Task: estimate the PBEsol result for Ti$_{5}$Ru intermetallic (P4/mmm).
Answer: volume 15.8 Å³/atom

Task: estimate the r2SCAN+rVV10 result for Co$_{2}$MnSb (cobalt manganese antimonide) (Fm$\bar{3}$m) (in the unit cell of Co$_{2}$MnGa).
Answer: magnetization M 1.50 μB per atom

Task: estimate the PET-OMat-S (machine-learned potential) result for BeCdGe2Bi4 (I-4) (remark: without LO-TO splitting).
Answer: highest Γ-point phonon frequency 394 cm^-1

Task: estimate the BLYP result for ordered RbLiS$_{0.5}$Se$_{0.5}$ (P4mm).
Answer: volume 26.9 Å³/atom